Simulation summary

## α-cristobalite SiO2(101) with 4.9 single silanols per nm², N atom (in C16H42N4Zr; bonded to H, 2 C and Zr; donating an H bond to O) of reacted Zr(NEt2)4 (turned into C16H42N4Zr (with H2 from the slab, on O)), coverage 0.61 per nm²
HSE06 ΔSCF on r²SCAN+rVV10 geometries results
remark: not checked against measurements; other products may be lower
core-level N 1s binding-energy shift (relative to N bonded to 2 C and Zr in gaseous Zr(NEt2)4): 2.59 eV

## β-Si3N4 (0001) with surface densities of 6.0 nm⁻² for NH2 and 6.0 nm⁻² for NH, N atom (in F5H5HfN3W; bonded to 2 H and Hf) of the adsorbed product of the step Hf-N-H* + WF6 → Hf-N-WF5* + HF (earlier: HfCl4 binds at N-H and loses Cl as HCl, then NH3 replaces the grafted group's Cl with NH2, releasing HCl (three times)), adsorption density 0.67 nm⁻²
HSE06 ΔSCF on r²SCAN+rVV10 geometries results
remark: not checked against measurements; the product may have lower forms
N 1s binding energy shift relative to N bonded to 3 H in gas-phase NH3: -4.46 eV

## pristine Ru(0001), N atom (bonded to 2 C and Sn; one of 2 alike) of intact adsorbed Sn(NMe2)4, adsorption density 0.99 nm⁻²
PBEsol ΔSCF on r²SCAN+rVV10 geometries results
remark: not checked against measurements; partly dissociated, with a bond stretched by over 18%; at best metastable, as a reacted form is lower
N 1s binding energy shift with respect to N bound to 2 C and one Sn in gas-phase TDMASn after adding the work function of the adsorbate-free surface: -0.93 eV

## GaN, S atom occupying a N lattice site complexed with the N self-interstitial, charge 0, atom: N with 1 S at 1.64 Å and 3 Ga at 1.87 to 2.28 Å, 1.6 Å from the defect
r²SCAN ΔSCF results
remark: such values missed their lab check
N 1s core-level shift relative to the perfect crystal: -0.39 eV
initial-state term of ΔEB(N 1s) (defective minus perfect crystal): -0.69 eV
final-state contribution to the N 1s core-level shift relative to the perfect crystal: 0.30 eV

## hydroxylated monoclinic HfO2(001), with 7.6 bridging OH per nm², N atom (in C9H24HfN3; bonded to 2 C and Hf, and to Hf of the surface) of the adsorbed product of the step O-H* + Hf(NEtMe)4 → O-Hf(NEtMe)3* + HNEtMe, coverage 0.95 per nm²
PBEsol ΔSCF on r²SCAN+rVV10 geometries results
remark: not checked against measurements; the product may have lower forms
nitrogen 1s core-level shift (CLS) from the N site with 2 C and one Hf as nearest neighbours in an isolated Hf(NEtMe)4 molecule: -0.07 eV

## pristine Ir(111), N atom (bonded to 2 C and Ta, and to Ir of the surface; one of 3 alike) of intact adsorbed Ta(NMe2)5, adsorption density 0.98 nm⁻²
r²SCAN ΔSCF on r²SCAN+rVV10 geometries results
remark: not checked against measurements; partly dissociated, with a bond stretched by over 18%
core-level N 1s binding-energy shift (relative to N bonded to 2 C and Ta in gaseous Ta(NMe2)5, 1.45, 1.45 and 2.04 Å from its heavy neighbours, after adding the adsorbate-free surface's work function): 1.27 eV
initial-state part of the N 1s shift (relative to N bonded to 2 C and Ta in gaseous Ta(NMe2)5, 1.45, 1.45 and 2.04 Å from its heavy neighbours, after adding the adsorbate-free surface's work function): 3.58 eV
final-state (screening) part of the N 1s shift (relative to N bonded to 2 C and Ta in gaseous Ta(NMe2)5, 1.45, 1.45 and 2.04 Å from its heavy neighbours, after adding the adsorbate-free surface's work function): -2.31 eV

## wurtzite AlN [P63mc], interstitial H, charge +1, atom: N with 1 H at 1.01 Å and 3 Al at 1.90 Å, 1.0 Å from the defect
HSE06 ΔSCF on r²SCAN geometries results
remark: such values missed their lab check
N 1s core-level shift relative to the perfect crystal: 1.60 eV